Calculated properties

IGZO (P2/m, monoclinic), O interstitial (O<sub>i</sub>), Ga and Zn ordered in rows, charge -1, spin 1/2, about Cs symmetry, nucleus: Zn with 5 O at 1.96 to 2.15 Å, 1.96 Å from the atom with the most spin, mean of 2 alike by DD-PBE0 on HSE06 geometries (remark: this charge is never the stable one; the state is in doubt) => zinc-67 nuclear quadrupole coupling constant (NQCC) -17.4 MHz, Voronoi atomic spin population ρ -0.007 electrons
wurtzite zinc oxide (P6<sub>3</sub>mc, hexagonal), vacancy-Mg pair (Vac<sub>Zn</sub>–Mg<sub>Zn</sub>), charge +1, spin 3/2, about Cs symmetry, nucleus: Zn with 4 O at 1.94 to 2.01 Å, 3.97 Å from the atom with the most spin, mean of 2 alike by r2SCAN on HSE06 geometries => zinc-67 nuclear quadrupole coupling constant (NQCC) 13.7 MHz, Voronoi atomic spin population ρ 0.011 electrons